Computed values

YCu3S3(111) in Pnma / DFT-r2SCAN (remark: perhaps lowered by a distortion) / surface energy per unit area 0.55 J m⁻²
LiBa2AlO4 in Cmc2_1 / DFT-r2SCAN / volume per atom 15.0 Å^3/atom